Formula; Space group; System; Method; Remark; Result
S2Ti; P-3m1; sheet, 1-layer slab; PBE+D3(BJ); -; "mean nearest-neighbor separation 2.415 Å; geometric thickness (center to center of the outermost atoms) 2.866 Å; a-axis lattice constant 3.367 Å"
ordered Ge1.5Si1.5N4; P-6; neutral Ge vacancy defect, 28-atom simulation cell; DFT-r2SCAN; -; total magnetic moment per cell 4 Bohr magnetons
D019 Mg3Sn; -; neutral Sn vacancy defect, 24-atom simulation cell, Sn-rich chemical potentials; DFT (LDA); doubtful: it includes the strain energy of another functional's geometry; formation energy E_f 1.6 eV
ZrGeSi4N8; Pm; -; revPBE; -; theoretical bandgap 2.6 eV
(11-20)-oriented ordered Mg0.5Zn0.5O surface; P3m1; film 6.6 angstroms in thickness; DFT-PBE; -; E_vac − E_VBM 5.8 eV
(11-20)-oriented GaIn2P2Sb surface; P3m1; film 8.5 angstroms in thickness; DFT-HSE06; -; theoretical bandgap 1.5 eV
BiLaOS2; -; sheet; DFT-r2SCAN; -; electron affinity (EA) 4.3 eV
FO2Sb; P42/mmc; -; DFT-PBE; doubtful; electronic density of states near the Fermi level (within about 0.4 eV) 0.172 states/eV per atom